Simulation summary

Compound	Symmetry	System	Functional	Remark	Atomic volume [Å³ per atom]
alpha-N	Pa-3, No. 205	pressure: 2 GPa	DFT-LDA	-	14.6
AlMo5	Cmmm, No. 65	-	optPBE-vdW	-	15.8
Rb2PdAs2	Cmcm	-	rev-vdW-DF2	-	30.6
InGa2Al2As5	I-4m2, No. 119	-	GFN1-xTB (tight binding)	-	23.4
Hf2Ti2BiSb	I4mm, No. 107	-	r2SCAN meta-GGA	-	20.7
NbCoGa2	P4/mmm	-	HSE12s	doubtful	15.0
ZnPbSb2	I-42d, No. 122	-	HISS	-	32.4
In3Ga3N5As	P3m1, No. 156	-	PET-OMat-S (machine-learned potential)	-	15.7
defect chalcopyrite ZnAl2Te4	-	-	PET-MAD-S 1.6 (machine-learned potential)	-	31.0
Ba3SrO4	Cmmm, No. 65	-	DFT-LDA	-	19.2
Pd3FeAg2	P4/mmm	-	PET-OMat-S (machine-learned potential)	-	15.6
Zr2ZnAl3	R-3m, No. 166	-	HSE06 hybrid DFT	-	17.3
PtF3	R-3c, No. 167	-	HSEsol	doubtful: it relaxed to a cell whose proportions differ from the given one's by over 8%	14.9
AgCuIn2Se2Te2	C2	-	DFT (PBEsol)	-	28.4
WIr7	Fm-3m, No. 225	-	SevenNet-0 (machine-learned potential)	-	14.8
La2CoNiSe6	R-3, No. 148	-	optB88-vdW	-	22.2